compound  symmetry  case  method  remark  surface energy referenced to the bulk and molecular H₂ [J/m2]
diamond cubic Si  Fd-3m  (111) surface, 15.8 Å film, hydrogen-capped  DFT-PBEsol  doubtful: it includes the strain energy of another functional's geometry  0.148
germanium (Ge)  -  (111) facet, H-passivated thin film, t = 16.3 Å  DFT (LDA)  -  0.279